| Formula | Symmetry | System | Functional | Remark | Result |
|---|---|---|---|---|---|
| Ca2Rh | Fm-3m | - | DFT-HSE06 | - | electronic density of states near the Fermi level (within about 0.2 eV) 0.605 states/eV per atom; mean magnitude of the group velocity on the Fermi surface 5.299 10⁵ m/s |
| GaAl2BP4 | P3m1 | +1% biaxial strain in the (0001) plane | DFT-PBEsol | - | a 3.716 Å; lattice parameter c 12.29 Å; density 2.919 g/cm^3; nearest-neighbor distance averaged over all atoms 2.222 Å; minimum first-shell coordination distance d_min of P 1.981 Å; longest P–X distance (X = first-shell neighbor) 2.381 Å |
| Be4 Hg1 S5 | I4̄m2 | - | PET-MAD-S 1.6+D3(BJ) (machine-learned potential) | - | volume per atom 16.1 A^3/atom |
| Ge1 S2 Se6 Sn3 | P3m1 | - | DFT (LDA) | without LO-TO splitting | highest-frequency Γ mode without LO–TO splitting 323 cm-1 |
| Hg3Zn2Te5 | I-4m2 | +1.2% uniaxial strain along [001] | PET-OMAD-S+D3(BJ) (machine-learned potential) | - | strain energy per atom 0.323 meV atom⁻¹; axial stress under uniaxial loading (tensile positive) 0.275 GPa |
| ZrNi2P2 | I4/mmm | - | DFT-r2SCAN | - | volume per atom 12.9 A^3/atom |
| ZrCoNiZn | F-43m | +0.5% uniaxial strain along [111] | DFT-HSE06 | - | electronic density of states near the Fermi level (within about 0.2 eV) 0.659 states/eV per atom; mean magnitude of the group velocity on the Fermi surface 3.976 10⁵ m/s; strain energy per atom 0.224 meV atom⁻¹; axial stress under uniaxial loading (tensile positive) 1.022 GPa |
| Cd2 Hg2 S3 Se1 | Amm2 | - | DFT-r2SCAN | - | ΔHf -0.51 eV atom⁻¹ |